{"compound": "BaSrPdO3", "space_group": "C2/m", "method": "HSE06 + spin-orbit coupling", "thermopower S (undoped, T = 900 K) [μV/K]": -779}
{"compound": "double perovskite La2MgTiO6", "system": "r2SCAN-optimized structure", "method": "G0W0 from r2SCAN, plus r2SCAN's shift by spin-orbit coupling", "computed lowest direct bandgap [eV]": 5.21}
{"compound": "Sc2NiPtGa4", "space_group": "Amm2, no. 38", "method": "r2SCAN", "principal EFG component V_zz at the Pt site [×10²¹ V/m²]": 13.0, "η of the EFG at Pt": 0.12}
{"compound": "alpha-UO2(OH)2", "system": "300 K", "method": "r2SCAN+rVV10", "anharmonic phonon linewidth as a percentage of phonon frequency (weighted by heat capacity)": 2.4}
{"compound": "α-cristobalite GeO2", "method": "r2SCAN", "effective mass of the hole polaron [m₀]": 11}
{"compound": "LaCu2F8", "space_group": "C2, no. 5", "method": "r2SCAN", "Cu magnetic moment [μ_B]": 1.02}
{"compound": "tetragonal YNbO4", "space_group": "I41/a", "system": "W on Nb's site", "method": "r2SCAN with HSE06 band edges", "0–0 transition energy for hole capture starting from charge state 0 [eV]": 4.19}
{"compound": "ZrNI on BiBrTe", "method": "r2SCAN+rVV10 with HSE06 band edges", "barrier height for electrons going from BiBrTe to ZrNI [eV]": 0.387}
{"compound": "Cs3Ca2Cl6", "space_group": "I4/mmm", "method": "r2SCAN+rVV10", "in-plane (ab) electron effective mass [m₀]": 2.6, "effective mass of electrons along the crystallographic c axis [m₀]": 5.6}
{"compound": "CaIrZn", "space_group": "Imma", "method": "r2SCAN", "principal EFG component V_zz at the Ir site [×10²¹ V/m²]": -31.8, "η of the EFG at Ir": 0.03}
{"compound": "Mg2Ag5Au", "space_group": "Pbam", "system": "197Au Mössbauer spectrum", "method": "r2SCAN", "ΔE_Q(Au) [mm/s]": -0.92, "principal EFG component V_zz at the Au site [×10²¹ V/m²]": -8.15, "η of the EFG at Au": 0.62}
{"compound": "Sc2FeAuC", "space_group": "P4/mmm, no. 123", "method": "r2SCAN + spin-orbit coupling", "μ_orb of Fe (spins ∥ a) [μ_B]": 0.011}
{"compound": "HfRuRhSn", "space_group": "I-4m2, no. 119", "method": "r2SCAN", "distance between the nearest hafnium and rhodium atoms [Å]": 2.79, "distance between the nearest hafnium and ruthenium atoms [Å]": 2.79, "distance between the nearest ruthenium and tin atoms [Å]": 2.79}
{"compound": "Ca3PtCu3", "space_group": "C2/m, no. 12", "method": "r2SCAN", "principal EFG component V_zz at the Pt site [×10²¹ V/m²]": 9.50, "η of the EFG at Pt": 0.84}
{"compound": "wurtzite-derived Zn3WN4", "system": "W antisite on the Zn site, Wyckoff position 4b at (0.25, 0.33, 0.5)", "method": "HSE06", "(+/0) level's depth below the conduction band minimum [eV]": 1.47, "(0/-) level's depth below the conduction band minimum [eV]": 0.95}
{"compound": "monolayer SnSe on W(110)", "method": "r2SCAN+rVV10", "remark": "the sheet didn't stay whole", "interlayer distance [Å]": 2.154}
{"compound": "VCoSi", "space_group": "Pnma, no. 62", "method": "r2SCAN", "distance between the nearest cobalt and silicon atoms [Å]": 2.23, "distance between the nearest vanadium and silicon atoms [Å]": 2.51}
{"compound": "CuZn2AlS4", "space_group": "I-42m, no. 121", "system": "neutral vacant Al site, Al-rich conditions", "method": "r2SCAN", "remark": "ends as Cu on Al's site beside a vacancy of Cu", "formation energy [eV]": 4.23}
{"compound": "VAuGa", "space_group": "P4/nmm, no. 129", "method": "r2SCAN", "Au quadrupolar coupling constant C_Q (absolute value) [MHz]": 148, "highest nuclear quadrupole resonance frequency of gold [MHz]": 74.1}
{"compound": "Sr4CoIr3O12", "space_group": "P-1, no. 2", "method": "r2SCAN+U", "A_U": 0.17}
{"compound": "Pt2VGa", "space_group": "P4/mmm, no. 123", "method": "r2SCAN + spin-orbit coupling", "orbital moment per Ga atom (M ∥ c) [μ_B]": -0.002, "μ_orb of Ga (spins ∥ a) [μ_B]": -0.003}
{"compound": "YMgPt", "space_group": "Pnma", "method": "r2SCAN", "principal EFG component V_zz at the Pt site [×10²¹ V/m²]": -15.5, "η of the EFG at Pt": 0.97}
{"compound": "half-Heusler TiPtSn", "method": "HSE06 + spin-orbit coupling", "thermopower S (undoped, T = 600 K) [μV/K]": 6, "thermopower S (undoped, T = 900 K) [μV/K]": 17}
{"compound": "Mn4AuGeN2", "space_group": "P-6m2", "method": "r2SCAN", "η of the EFG at N": 0.67}